B3LYP predicts that In2Eu3P4 [Pnnm, no. 58] has a net spin moment of 2.33 μB per atom.

r²SCANh predicts that Ru3Ba4O10 [Cmce, no. 64] (remark: in its own antiferromagnetic order) has a net spin moment of 0.00 μB per atom.

r²SCAN+D4 gives MnCoNiLi3O6 [C2, no. 5] (remark: in its own antiferromagnetic order) a net spin moment of 0.00 μB per atom.

DFT-LDA gives GdScS3 [Pnma] (remark: in its own antiferromagnetic order) a net spin moment of 0.00 μB per atom.